Computed values

According to MACE-MPA-0 (machine-learned potential), CaLaAgS2Se [Cmcm, #63] has a volume of 25.5 Å³/atom.
At the N12 level, ordered Zr0.5Ti0.5Co [Fm-3m, #225] (biaxially strained by -2.4% in the (111) plane) shows a calculated band gap of 0.00 eV.